Simulation summary

Calculations on InRhMg₂ in P4/mmm, no. 123 with DFT-r2SCAN yield a resistivity times mean free path along worst axis of 13.5 ×10⁻¹⁶ Ω m².
With r2SCAN+rVV10, we obtain for BiCeOS₂ in P4/nmm, no. 129 a resistivity times mean free path along worst axis of 935 ×10⁻¹⁶ Ω m² and a spin polarisation of current of -11 %.
With DFT-r2SCAN, we obtain for RhNiSrAs₂ in P4/nmm, no. 129 a resistivity times mean free path along worst axis of 34.6 ×10⁻¹⁶ Ω m².
Calculations on ordered Ni₃Ga₀.₅Al₁.₅ in P2₁/m, no. 11 with DFT-r2SCAN yield a resistivity times mean free path along worst axis of 12.8 ×10⁻¹⁶ Ω m².
Calculations on MoP₂ in C2/m, no. 12 with DFT-r2SCAN yield a resistivity times mean free path along worst axis of 55.6 ×10⁻¹⁶ Ω m².
Calculations on La2Rh3Pt in R-3m with DFT-r2SCAN yield a resistivity times mean free path along worst axis of 17.0 ×10⁻¹⁶ Ω m².
Calculations on TaVP4 in Cm with DFT-r2SCAN yield a resistivity times mean free path along worst axis of 357 ×10⁻¹⁶ Ω m².
With DFT-r2SCAN, we obtain for InTm₂ in P6₃/mmc, no. 194 a resistivity times mean free path along worst axis of 22.6 ×10⁻¹⁶ Ω m² and a spin polarisation of current of 20 %.
With DFT-r2SCAN, we obtain for ordered Hf₀.₂₅Zr₀.₇₅ in P6₃/mmc, no. 194 a resistivity times mean free path along worst axis of 17.0 ×10⁻¹⁶ Ω m².
Calculations on SnAg₂BaGe in I4mm, no. 107 with DFT-r2SCAN yield a resistivity times mean free path along worst axis of 18.7 ×10⁻¹⁶ Ω m².
Calculations on Au₂Rh₃Ca₈ in Cmmm, no. 65 with DFT-r2SCAN yield a resistivity times mean free path along worst axis of 63.7 ×10⁻¹⁶ Ω m².
Calculations on Ga₂RhLa in Cmmm, no. 65 with DFT-r2SCAN yield a resistivity times mean free path along worst axis of 27.2 ×10⁻¹⁶ Ω m².
With DFT-r2SCAN, we obtain for MnCu₂Na₂Te₄ in C2/m, no. 12 a resistivity times mean free path along worst axis of 64.8 ×10⁻¹⁶ Ω m² and a spin polarisation of current of 35 %.
With DFT-r2SCAN, we obtain for Ag5Sb in Amm2 a resistivity times mean free path along worst axis of 14.9 ×10⁻¹⁶ Ω m².
Calculations on Mg2Rh5B3 in P4/mbm with DFT-r2SCAN yield a resistivity times mean free path along worst axis of 22.2 ×10⁻¹⁶ Ω m².
With DFT-r2SCAN, we obtain for Ag₈SeS₂ in C2/m, no. 12 a resistivity times mean free path along worst axis of 109 ×10⁻¹⁶ Ω m².
With DFT-r2SCAN, we obtain for Al₂Ca₈Ge in Immm, no. 71 a resistivity times mean free path along worst axis of 91.3 ×10⁻¹⁶ Ω m² and a spin polarisation of current of 18 %.
Calculations on AuCa in Pnma, no. 62 with DFT-r2SCAN yield a resistivity times mean free path along worst axis of 26.4 ×10⁻¹⁶ Ω m².
Calculations on MoPd5Ag2 in I4/mmm with DFT-r2SCAN yield a resistivity times mean free path along worst axis of 23.1 ×10⁻¹⁶ Ω m².
Calculations on GaCr2O6 in P42/mnm with r2SCAN+U yield a resistivity times mean free path along worst axis of 45.9 ×10⁻¹⁶ Ω m² and a spin polarisation of current of 100 %.
Calculations on Eu₂SmLiO₄ in Pnma, no. 62 with DFT-r2SCAN yield a resistivity times mean free path along worst axis of 642 ×10⁻¹⁶ Ω m² and a spin polarisation of current of 39 %.
Calculations on Sc₂PTe in R3m, no. 160 with DFT-r2SCAN yield a resistivity times mean free path along worst axis of 73.3 ×10⁻¹⁶ Ω m².
Calculations on ordered Hf₀.₂Ti₀.₈Ir in P4/mmm, no. 123 with DFT-r2SCAN yield a resistivity times mean free path along worst axis of 10.8 ×10⁻¹⁶ Ω m².
With DFT-r2SCAN, we obtain for CoMnSrP₂ in I4̄m2, no. 119 a resistivity times mean free path along worst axis of 27.7 ×10⁻¹⁶ Ω m² and a spin polarisation of current of 89 %.